Simulation summary

[r2SCAN ΔSCF] low-density amorphous InGaZnO4 (4.75 g/cm³), Ga atom (with a share of the trapped electrons; neighbours O at 1.85, 1.87 and 1.92 Å; nearest metal In at 2.78 Å; 1.47 Å from the defect) at an O vacancy (charge 0; the missing O was bonded to 1 In, 1 Ga and 1 Zn; nearest metals Ga at 1.5 Å, In at 1.9 Å, Zn at 2.2 Å, Ga at 3.3 Å and Ga at 3.4 Å) (remark: not checked against measurements; a learned potential made the glass): core-level Ga 2p binding-energy shift (relative to its element's mean in the defect-free film) = -0.81 eV